Simulation summary

Compound  Symmetry  System  Method  Remark  Result
hydroxylated wurtzite ZnO(0001), with 5.6 bridging OH per nm²  -  C atom (bonded to 2 O, and to O of the surface) of intact adsorbed CO2, coverage 0.92 per nm²  r2SCAN on r2SCAN+rVV10 geometries  the slab has an unscreened polarization field; a bond of the surface opens; less sure, as electrons probably drifted into a level that the hole pulls down  C Bader charge (core-hole state, incl. hole charge) 0.92 e; extra electrons in the adsorbate's Bader volumes with the core hole relative to the ground state (overestimate of charge transfer) 0.96
HfSiO4  I41/amd  La on Hf's site next to a vacancy of O, charge +2, spin 1/2, about C1 symmetry, nucleus: Si with 4 O at 1.60 to 1.65 Å, 1.65 Å from the atom with the most spin  r2SCAN on HSE06 geometries  the defect's images may have set the spin's place  N↑ − N↓ in the atom's Voronoi cell -0.010 electrons
cyclo-C(CH3)N(CH3)SiHN(CH3) adsorption structure on Ni(111)  -  -  rev-vdW-DF2  some starts fell apart, so it may be short-lived  silicon–hydrogen bond length in the adsorbate 1.50 Å
hydroxylated α-Al2O3(1-102), with 4.1 terminal OH and 4.1 bridging OH per nm²  -  ordered monolayer of the silanetriol C4H12O3Si (O-H* + R-Si(OH)3 → O-Si(OH)2R* + H2O, R = butyl), 4.11 molecules per nm², 1 per cell  optB88-vdW on rev-vdW-DF2 geometries  not checked against measurements; the silanes aren't cross-linked  grafting energy per molecule from the vapour onto the ungrafted surface (favourable when negative) -2.32 eV
cubic niobium monocarbide (NbC)  Fm-3m  chromium interstitial  RPBE on r2SCAN geometries  not checked against measurements; the ideal crystal is unstable in this method  solution energy of Cr relative to bulk Cr 5.68 eV
amorphous In-Ga-Zn oxide (In:Ga:Zn = 1:4:1)  -  Ga atom (with a share of the trapped electrons; neighbours O at 1.86, 1.90 and 1.98 Å; nearest metal Ga at 2.37 Å; 1.72 Å from the defect) at an O vacancy holding one H (charge -1; as H on metal; the missing O was bonded to 3 Ga; nearest metals Ga at 1.7 Å, Ga at 1.7 Å, Ga at 1.7 Å, Ga at 3.5 Å and Ga at 3.7 Å)  DFT-r2SCAN  such values missed their lab check; a learned potential made the glass; metals trap two of the electrons, and in HSE06 such forms are almost never as stable as charge +1; the sign means little, as η is near 1  ⁷¹Ga quadrupolar coupling constant C_Q -30.6 MHz; asymmetry parameter of the nuclear quadrupole interaction 0.90
cubic Sc2O3  Ia-3  F on O's site, net spin 0 μB at charge +1 and 1 μB at charge 0  DFT-HSE06  from an extrapolated curve; such values missed their lab check  E_rel (q = 0, from the q = +1 geometry) 1.17 eV; Huang-Rhys parameter for charge state 0, from the relaxed geometry of charge state +1 25
non-crystalline Zr2Al2O7  -  reaction Zr-O + HBr → Zr-Br + H-O of one molecule with one Zr-O bond, one Zr–O bond (2.03 Å, chosen for a low saddle-point energy), Zr under attack 7-fold coordinated by O, leaving O shared by 1 Al and 2 Zr at 104° and 129° to the bond  PBE0-D3(BJ) on r2SCAN+rVV10 geometries  a learned potential made the glass; the molecule falls apart with no barrier; the attacked bond doesn't fully break  calculated zone-center band gap of the reacted supercell 5.46 eV